Computed values

According to r²SCAN+rVV10, individual Ru atom on a free-standing 1H-WS<sub>2</sub> monolayer in which O occupies one S site of the upper S plane (deposited from above, final relaxed position) (remark: this method missed its lab check) has a vertical displacement from the sheet midplane, upward positive of 2.62 Å. At the HSE level, the complex formed by a vacant Zn site and Ga-site Si (Va<sub>Zn</sub>–Si<sub>Ga</sub>) in monoclinic InGaZnO<sub>4</sub> [P2/m] (Ga and Zn ordered in rows, charge 0, spin 1/2, about C1 symmetry, nucleus: In with 6 O at 2.10 to 2.28 Å, 4.59 Å from the atom with the most spin) (remark: this charge is never the stable one; the isotropic part lacks core polarization) shows an indium-115 isotropic HFC constant of -13.8 MHz and an axial hyperfine parameter b for indium-115 (with A∥ = a + 2b) of 0.43 MHz. At the ωB97X-D3(BJ) level, gaseous MoO(HCOO)Cl3 shows a μ<sub>tot</sub> of 1.17 D. According to HSE06-D3//r²SCAN+rVV10, Si(nPr)Cl3 adsorbed on Si(100)-(2×1), with one OH and one H on each dimer, and every OH on the same side of the row (undissociated, 0.85 molecules/nm²) (remark: not checked against measurements) has an E<sub>ads</sub> (negative for stable adsorption) of -0.58 eV.